formula; space group; system; functional; result; measured
LaAu4Al3; P4/mmm, No. 123; -; WC; DOS within ~0.2 eV of EF 0.537 states/eV per atom; -
hawleyite (CdS); -; under uniaxial strain of +1% in the [110] direction; mBJ; CBM effective mass 0.25 m0; unstrained CdS (P63mc): electron mass 0.2 m_e (300 K)
TaNb2S3Se3; P3m1, No. 156; -; r2SCAN+D3(BJ); "ρ 6.270 g/cm^3; average nearest-neighbor distance ⟨dNN⟩ 2.512 Å; lattice parameter a 3.425 Å; c lattice constant 18.24 Å; average distance from the Nb site to its 6 nearest neighbors 2.535 Å"; -
Sn2HfGe3Se12; P1, No. 1; -; GGA-PBEsol; computed direct band gap 1.028 eV; -